With PBE, we obtain for Si-site Ga in LaNi2SnSi in I4mm, #107 (sublattice concentration 1/5) a cell length a of 4.315 Å, a lattice constant c of 10.18 Å, an average distance from the dopant site to its 4 nearest neighbors of 2.563 Å and a ΔV_atom/V_atom of 1.088 %.

With PBEsol, we obtain for O-site N (site 1 of 2) in NaLiNb2O6 in R3, #146 (sublattice concentration 1/24) a cell length a of 5.285 Å, a lattice constant c of 14.87 Å, an average distance from the impurity site to its closest neighbour of 1.989 Å and a ΔV_atom/V_atom of 0.481 %.

Calculations on Ti3NbAl2C2 in P3m1, #156 with LDA yield a cell length a of 3.024 Å and a lattice constant c of 13.64 Å.

With PBEsol, we obtain for ordered ZnS0.75Te0.25 in P3m1, #156 a cell length a of 3.913 Å, a lattice constant c of 12.84 Å, a ρ of 4.734 g/cm³, a mean distance to the closest neighbouring atom of 2.351 Å and a minimum nearest-neighbour distance of 2.297 Å.

With PBEsol, we obtain for tetragonal strontium hafnate in I4/mcm, #140 a cell length a of 5.708 Å and a lattice constant c of 8.250 Å.

Calculations on HfZr3O8 in Amm2 with PBEsol yield a cell length a of 3.580 Å, a b-axis lattice constant of 7.157 Å and a lattice constant c of 10.33 Å.

Calculations on As-site Si (site 2 of 4) in ordered In0.75Al0.25As in R3m, #160 (doped with 25% silicon) with PBEsol yield a cell length a of 4.194 Å, a lattice constant c of 42.00 Å, an average distance from the dopant site to its 4 nearest neighbors of 2.571 Å and a ΔV_atom/V_atom of -0.667 %.

Calculations on B-site Ge (site 2 of 3) in GaB3As3Sb in Pmm2, #25 (sublattice concentration 1/12) with PBEsol yield a cell length a of 3.682 Å, a b-axis lattice constant of 3.611 Å, a lattice constant c of 10.41 Å, an average distance from the dopant site to its 4 nearest neighbors of 2.535 Å and a ΔV_atom/V_atom of 3.235 %.